Calculated properties

RbAu₃Se₂ (space group P3̄m1, no. 164) was studied in r2SCAN, where its heat of formation equals -0.50 eV/atom.

VMo₇(P₂O₇)₈ (space group P1̄, no. 2) was studied in r2SCAN+U, where its heat of formation equals -2.35 eV/atom.

BaPbBi₄Nb₄O₁₈ (space group Amm2, no. 38) was studied in HSE06, where its heat of formation equals -2.14 eV/atom.

Within r2SCAN, Sc6TeSe5 (space group P-6m2) is found to have a heat of formation of -1.73 eV/atom.

CuSn₂Sb₃ (space group Cc, no. 9) was studied in r2SCAN+rVV10, where its heat of formation equals 0.03 eV/atom.

Within r2SCAN, α-molybdenum disilicide is found to have a heat of formation of -0.47 eV/atom. Experimentally, it has a formation enthalpy of -134 kJ/mol (298 K).

Within r2SCAN, Nb₂RuIr₃ (space group Cmmm, no. 65) is found to have a heat of formation of -0.59 eV/atom.

HfMoN₂ (space group R3̄m, no. 166) was studied in r2SCAN, where its heat of formation equals -1.06 eV/atom.